BaCuP (space group #194), DFT-r2SCAN optimised crystal structure by LAK -> mean Fermi velocity v_F 3.75 ×10⁵ m/s
initially bare RuAl(110), after adsorbing 1.0 O per nm², 1.00 nm² cell by r2SCAN+rVV10 (remark: r2SCAN+rVV10's magnetism here may be an artefact) -> average Bader charge, before surface modification, on surface Al atoms that receive 1 added O 1.72 e, mean atoms-in-molecules (AIM) Bader charge after the modification for surface Al having 1 added O in its coordination shell 2.12 e, ⟨d(Al–Ru)⟩ of the intact back bonds before modification for surface Al bonded to 1 of the added O atoms 2.574 Å, mean interatomic distance along intact Al–Ru back bonds in the modified surface, for surface Al binding 1 added O 2.612 Å